Simulation summary

Crystal & Space group & Case & Functional & Remark & Result & measured \\
\hline
orthorhombic inverse perovskite Ca$_{3}$SiO & No. 62 & valence-band holes & HSE06 + SOC & - & S at carrier concentration 1e+21 cm⁻³ and T = 300 K 24 uV/K & - \\
Li$_{2}$NbO$_{3}$ & No. 2 & - & r²SCAN & - & 4d-projected electron count per Nb site in the occupied bands 2.9; Nb 4d-band center vs. E$_{F}$ (occupied states) -5.04 eV; 2p-projected electron count per O site in the occupied bands 5.1; O 2p-band center vs. E$_{F}$ (occupied states) -5.20 eV & - \\
LiH$_{2}$AsO$_{4}$ & No. 33 & valence-band holes & HSE06 + SOC & The holes are so heavy that they may hop rather than move in bands, which the calculation assumes & S at carrier concentration 1e+18 cm⁻³ and T = 600 K 858 uV/K; S at carrier concentration 1e+19 cm⁻³ and T = 600 K 660 uV/K; S at carrier concentration 1e+20 cm⁻³ and T = 600 K 461 uV/K; S at carrier concentration 1e+21 cm⁻³ and T = 600 K 262 uV/K & - \\
Sc2Mn3RhSi4 & P-4m2 & - & r2SCAN + SOC & - & orbital moment of Sc for c-axis magnetisation -0.002 μB; orbital moment μ$_{L}$ of Sc for spins parallel to the a axis -0.002 μB & - \\
Ba$_{2}$SrSnN & No. 123 & - & r2SCAN + SOC & - & magnetocrystalline anisotropy constant 0.12 MJ/m³; magneto-crystalline anisotropy energy E$_{MCA}$ 0.057 meV per magnetic atom & - \\
C$_{10}$H$_{8}$Br$_{2}$HgN$_{2}$S$_{2}$ & No. 15 & - & r2SCAN+rVV10 & - & Hg quadrupolar coupling magnitude 267 MHz; highest pure quadrupole resonance frequency of mercury 134 MHz & - \\
Rh$_{2}$(SO$_{4}$)$_{3}$ & No. 148 & calculated at 300 K & r²SCAN & - & four-phonon scattering as a percentage of all scattering of heat-carrying phonons 18; percentage of lattice thermal conductivity from wave-like tunnelling 17 & - \\
NiO (100) [Fm-3m] covered by Pb$_{2}$ZrTiO$_{6}$ (110) [I4mm] [perovskite (100)] & - & - & r2SCAN+rVV10 with HSE06 band edges & this method missed its lab check & CBO (Pb$_{2}$ZrTiO$_{6}$ − NiO) -1.84 eV & - \\
Ba$_{8}$In$_{8}$O$_{19}$ & No. 8 & - & r2SCAN + SOC & The holes are so heavy that they may hop rather than move in bands, which the calculation assumes & relaxation-time-normalized electrical conductivity of the undoped crystal along its most conductive axis at 900 K 0.00013 ×10¹⁸ per Ω m s; undoped σ/τ along the second-best conducting axis at 900 K 7.3e-05 ×10¹⁸ per Ω m s; intrinsic conductivity per relaxation time σ/τ at 900 K along the least conductive axis 6.6e-05 ×10¹⁸ per Ω m s & - \\
Zn3InAlO6 & R3m & - & r2SCAN + SOC & - & thermopower of the undoped material at 900 K assuming DOS-proportional scattering -1026 uV/K & - \\
hexagonal Y$_{2}$O$_{2}$S & - & N$_{O}$, growth conditions giving the lowest defect formation energy & r2SCAN with HSE06 band edges & - & formation energy for E$_{F}$ in the middle of the band gap 0.83 eV & - \\
Mn4Ta2O9 & P-3c1 & - & r²SCAN & - & critical temperature for antiferromagnetic order 132 K; magnetic transition temperature from mean-field theory (MFT) 202 K; paramagnetic Curie–Weiss temperature -266 K; bandwidth of spin-wave excitations 24 meV; highest magnon speed 7.9 km s⁻¹; minimum magnon velocity v$_{min}$ 4.7 km s⁻¹ & Néel temperature 103 K (hexagonal, Mn4Nb2O9 type, magnetoelectric measurements) \\
C15 SmRu$_{2}$ & - & - & r²SCAN & - & formation energy -0.21 eV per atom & - \\
Ca$_{2}$CoAgN & No. 123 & - & r²SCAN & - & critical temperature for antiferromagnetic order 318 K; magnetic transition temperature from mean-field theory (MFT) 706 K & - \\
La$_{4}$RuIr & No. 65 & 193Ir Mössbauer parameters & r²SCAN & - & quadrupole splitting ΔE$_{Q}$ of Ir 1.33 mm/s; principal EFG component V$_{zz}$ at the Ir site 8.65 ×10²¹ V/m²; iridium electric field gradient (EFG) asymmetry parameter 0.04 & - \\
Y$_{2}$AuAs & No. 63 & - & r²SCAN & - & principal EFG component V$_{zz}$ at the Au site -38.7 ×10²¹ V/m²; gold electric field gradient (EFG) asymmetry parameter 0.21; Au quadrupolar coupling magnitude 512 MHz; highest pure quadrupole resonance frequency of gold 258 MHz & - \\
Li2CeCoH8 & P-3m1 & - & HSE06 & - & calculated bandgap energy 2.57 eV & - \\
Cs2US2Cl2 & I4/mmm & - & r2SCAN+rVV10 & - & principal EFG component V$_{zz}$ at the Cs site -3.20 ×10²¹ V/m²; cesium electric field gradient (EFG) asymmetry parameter 0.03; Cs quadrupolar coupling magnitude 0.266 MHz; highest pure quadrupole resonance frequency of cesium 0.057 MHz; principal EFG component V$_{zz}$ at the S site -0.41 ×10²¹ V/m²; sulfur electric field gradient (EFG) asymmetry parameter 0.05 & - \\
Na$_{2}$Tl$_{2}$OsO$_{6}$ & No. 12 & - & r²SCAN & - & principal EFG component V$_{zz}$ at the Os site 8.65 ×10²¹ V/m²; osmium electric field gradient (EFG) asymmetry parameter 0.84; Os quadrupolar coupling magnitude 180 MHz; highest pure quadrupole resonance frequency of osmium 100 MHz & - \\
FeCoGeSi & No. 4 & - & r2SCAN + SOC & - & magnetocrystalline anisotropy constant 0.070 MJ/m³; magneto-crystalline anisotropy energy E$_{MCA}$ 0.020 meV per magnetic atom & - \\
Ni$_{2}$InO$_{4}$ & No. 227 & - & r²SCAN & - & D$_{sw}$ 262 meV Å²; exchange stiffness A 4.1 pJ/m & - \\
2H-WS$_{2}$ & No. 194 & Sb$_{W}$, growth conditions giving the lowest defect formation energy & r2SCAN+rVV10 with HSE06 band edges & further charges may be stable & E$_{f}$(q = 0, E$_{F}$ = E$_{VBM}$) 3.90 eV; E$_{f}$(q = -1, E$_{F}$ = E$_{VBM}$) 4.24 eV; E$_{f}$(q = -2, E$_{F}$ = E$_{VBM}$) 5.73 eV; E$_{f}$(q = -3, E$_{F}$ = E$_{VBM}$) 7.64 eV & - \\
RhBO$_{3}$ & No. 167 & - & r²SCAN & - & polaron mass for electrons 2.2 mₑ & - \\
Pd$_{12}$Au$_{6}$Sb & No. 148 & 197Au Mössbauer parameters & r²SCAN & - & quadrupole splitting ΔE$_{Q}$ of Au -0.10 mm/s; principal EFG component V$_{zz}$ at the Au site -0.90 ×10²¹ V/m²; gold electric field gradient (EFG) asymmetry parameter 0.47 & - \\